crystal	space group	functional	remark	energy relative to the composition-weighted average of HfZrPtS6 and HfZrPtTe6 in their Cm forms [meV atom⁻¹]
monoclinic HfZrPtTe4S2	Cm, monoclinic	r²SCAN+rVV10	doubtful: the cell and its end members may not have kept one structure	116.4